According to PBEsol (partly with r²SCAN force constants) + T-matrix and Boltzmann transport, Bi replacing Si in zinc-blende silicon carbide (+1 charge state, 1 × 10²⁰ defects per cm³, excluding phonon scattering by free carriers) (remark: the same calculation in r2SCAN missed its lab check on dopants that give free carriers; the defect's scattering is probably a little low; from a small supercell, whose images affect the defect strongly) has a mean phonon-defect scattering rate (2 THz) of 7.5 ns⁻¹, a mean phonon-defect scattering rate (3 THz) of 360 ns⁻¹, a mean phonon-defect scattering rate (4 THz) of 330 ns⁻¹, a mean phonon-defect scattering rate (6 THz) of 67 ns⁻¹, a mean phonon-defect scattering rate (8 THz) of 71 ns⁻¹ and a mean phonon-defect scattering rate (12 THz) of 71 ns⁻¹.
At the PBEsol (partly with r²SCAN force constants) + T-matrix and Boltzmann transport level, H replacing O in corundum-type gallium oxide (+1 charge state, 1 × 10²⁰ defects per cm³, excluding phonon scattering by free carriers) (remark: the same calculation in r2SCAN missed its lab check on dopants that give free carriers; the defect's scattering is probably a little low) shows a mean phonon-defect scattering rate (1.5 THz) of 0.91 ns⁻¹, a mean phonon-defect scattering rate (2 THz) of 3.3 ns⁻¹, a mean phonon-defect scattering rate (3 THz) of 35 ns⁻¹, a mean phonon-defect scattering rate (4 THz) of 43 ns⁻¹, a mean phonon-defect scattering rate (6 THz) of 44 ns⁻¹ and a mean phonon-defect scattering rate (8 THz) of 62 ns⁻¹.